Q: What does r2SCAN meta-GGA give for the calcium yttrium copper silicide CaYCu2Si2 (P-3m1)?
A: The d_NN(Cu–Si) is 2.34 Å, the d_NN(Y–Si) is 3.05 Å and the d_NN(Ca–Cu) is 3.15 Å.

Q: What does r2SCAN+rVV10 give for CuB2C8N8 (C2/m)?
A: The magnitude of e²qQ/h at the B site is 0.208 MHz and the position of the highest-frequency peak in the boron NQR spectrum is 0.119 MHz.

Q: What does r2SCAN shifted to the HSE06 gap give for BaSrF4 (R-3m)?
A: The lowest photon energy with direct absorption coefficient α_dir ≥ 1 μm⁻¹ is 8.79 eV, the calculated onset energy in excess of the band gap E_g is 0.09 eV, the lowest photon energy with direct absorption coefficient α_dir ≥ 10 μm⁻¹ is 9.55 eV, the α_dir(589 nm) is 0.00 per μm and the photovoltaic efficiency limit of a 0.5 μm film from direct optical transitions is 0.0 %.

Task: estimate the r2SCAN+rVV10 result for the cesium rubidium cadmium chloride Cs2RbCd2Cl7 (I4/mmm).
Answer: magnitude of e²qQ/h at the Rb site 1.58 MHz, position of the highest-frequency peak in the rubidium NQR spectrum 0.791 MHz, V_zz(Cd) -2.51 ×10²¹ V/m² and electric field gradient asymmetry η at the cadmium nucleus 0.00

Q: What does r2SCAN meta-GGA give for the strontium lanthanum oxide Sr3La4O9 (Cc)?
A: The elastic stiffness C11 is 143 GPa, the elastic stiffness C12 is 78.3 GPa, the elastic stiffness C13 is 50.4 GPa, the elastic stiffness C22 is 162 GPa, the elastic stiffness C23 is 72.3 GPa and the elastic stiffness C33 is 193 GPa.

Q: What does r2SCAN+rVV10 give for AcI2Cl (Cmcm)?
A: The E_form is -2.18 eV/atom.

Task: estimate the r2SCAN meta-GGA result for V14MoIr intermetallic (P4/mmm).
Answer: DOS(E_F) 1.26 per eV per atom

Task: estimate the r2SCAN meta-GGA result for the titanium molybdenum silicide Ti2MoSi (P4/mmm).
Answer: E_form -0.53 eV/atom

Task: estimate the r2SCAN meta-GGA result for Ti4GeC2Sb (P-6m2).
Answer: V_zz(Sb) -26.1 ×10²¹ V/m², electric field gradient asymmetry η at the antimony nucleus 0.00, magnitude of e²qQ/h at the Sb site 343 MHz and position of the highest-frequency peak in the antimony NQR spectrum 103 MHz

Q: What does r2SCAN meta-GGA give for Sr2CaMg5 intermetallic (I4/mmm)?
A: The average volume per atom is 31.5 Å3/atom.

Task: estimate the r2SCAN with spin–orbit coupling result for Tl5AtF8 (I-4).
Answer: magnitude of the valence-band spin splitting 3 meV, α (VB spin splitting) 0.06 eV Å and conduction-band spin splitting Δ_c 160 meV

Task: estimate the r2SCAN meta-GGA result for MoCo2Rh intermetallic (Ama2).
Answer: DOS(E_F) 0.61 per eV per atom

Task: estimate the r2SCAN meta-GGA result for CrIr4CuGa2 intermetallic (P4/mmm).
Answer: net spin moment 0.00 μB per atom

Task: estimate the r2SCAN meta-GGA result for the sodium strontium indium fluoride NaSrInF6 (P-31c).
Answer: average volume per atom 15.9 Å3/atom

Task: estimate the r2SCAN meta-GGA result for perovskite LiNiH3.
Answer: elastic stiffness C11 214 GPa, elastic stiffness C12 39.3 GPa and elastic stiffness C44 52.8 GPa

Q: What does r2SCAN meta-GGA give for Fe3Pt4Zn intermetallic (Pmmm)?
A: The absolute value of the spin moment μ_S at the Fe site (SOC included) is 3.35 Bohr magnetons.

Task: estimate the r2SCAN+U result for Sm2CoMnO6 (P21/c).
Answer: electron density-of-states effective mass 2.4 m₀, effective density of states in the conduction band at 300 K 9.5e+19 cm^-3, gap to the next-higher conduction band in the same spin channel 0.00 eV, energy distance to the bottom of the conduction band of opposite spin 0.91 eV, hole effective mass 2.6 m₀ and hole DOS mass m_dh 3.0 m₀

Task: estimate the r2SCAN meta-GGA result for PaSc2Fe2 (Immm).
Answer: perceptual lightness L* 81, CIELAB red-green coordinate a* 1, CIELAB yellow-blue coordinate b* 3 and C* 3

Task: estimate the r2SCAN meta-GGA result for PaPt2Zn (R-3m).
Answer: imaginary part of the dielectric constant due to interband transitions at 0.5 eV 58, imaginary part of the dielectric constant due to interband transitions at 0.75 eV 45, imaginary part of the dielectric constant due to interband transitions at 1 eV 29, imaginary part of the dielectric constant due to interband transitions at 1.25 eV 23, imaginary part of the dielectric constant due to interband transitions at 1.5 eV 25 and imaginary part of the dielectric constant due to interband transitions at 2 eV 22

Task: estimate the r2SCAN meta-GGA result for the yttrium zinc selenide Y2Zn2Se (R-3m).
Answer: V_zz(Se) -2.30 ×10²¹ V/m² and electric field gradient asymmetry η at the selenium nucleus 0.00

Q: What does r2SCAN meta-GGA give for Zr3NiRh2Al3 intermetallic (P-62m)?
A: The magnitude of e²qQ/h at the Ni site is 10.1 MHz, the position of the highest-frequency peak in the nickel NQR spectrum is 5.07 MHz, the V_zz(Rh) is 17.7 ×10²¹ V/m², the electric field gradient asymmetry η at the rhodium nucleus is 0.00, the V_zz(Al) is 0.86 ×10²¹ V/m² and the electric field gradient asymmetry η at the aluminum nucleus is 0.61.

Q: What does r2SCAN+rVV10 shifted to the HSE06 gap give for AcSbBr6 (C2/m)?
A: The b-axis refractive index at 589 nm is 2.19, the index of refraction at 589 nm along a principal axis tilted 52° from a is 2.28 and the refractive index at 36° from [001] at a wavelength of 589 nm is 2.35.

Q: What does HSE06 hybrid DFT give for the barium cerium molybdenum nitride BaCeMoN4 (P21/m)?
A: The calculated direct gap E_g^dir is 2.28 eV and the calculated fundamental gap including spin–orbit effects is 2.20 eV.

Q: What does r2SCAN+U give for BaNiB2O5 (P1)?
A: The electron density-of-states effective mass is 15 m₀, the effective density of states in the conduction band at 300 K is 1.5e+21 cm^-3, the gap to the next-higher conduction band in the same spin channel is 0.46 eV, the hole effective mass is 6.6 m₀, the hole DOS mass m_dh is 8.2 m₀ and the effective density of states for holes at T = 300 K is 5.9e+20 cm^-3.